Q: What does r²SCAN+rVV10 give for Ca3Y4O9 (space group R32)?
A: The shear modulus G is 51 GPa and the modulus of elasticity in tension is 136 GPa.

Q: What does r²SCAN give for SrCa3Hf4O12 (space group Pm)?
A: The shear modulus G is 99 GPa and the modulus of elasticity in tension is 249 GPa.